Computed values

crystal	space group	functional	remark	mixing enthalpy with respect to P4/mmm CaMg2Zn3 and P4/mmm CaIn2Zn3 [meV atom⁻¹]
CaMgInZn3	I4/mmm	r2SCAN+SOC	doubtful: the cell and its end members may not have kept one structure	-7.457